DFT results

crystal & space group & system & functional & remark & result & lab value \\
\hline
τ-AlMn & P4/mmm & - & r2SCAN & - & density of states within about 0.2 eV of the Fermi energy 0.697 states/eV per atom; avg. Fermi velocity vF 4.537 10⁵ m/s; spin polarisation near the Fermi level -38.58 %; largest local spin magnetic moment μ_spin 3.215 μB & AlMn (τ, P4/mmm): ordered moment = 1.94 μB (for Mn) \\
monoclinic Al6NbV & C2/m & external pressure of 8 GPa & PBE & doubtful & density of states within about 0.2 eV of the Fermi energy 0.153 states/eV per atom & - \\
monoclinic Pd2Pt2GeSi3 & Pm & biaxially strained by +0.5% in the (001) plane & PBE & - & density of states within about 0.2 eV of the Fermi energy 0.279 states/eV per atom; E(ε) − E(0) 0.387 meV/atom; ⟨σ∥⟩ (tension positive) 0.987 GPa & - \\
hexagonal Ti5Zr & P-6m2 & uniaxial [11-20] strain of +3% & SCAN & - & density of states within about 0.2 eV of the Fermi energy 0.941 states/eV per atom & - \\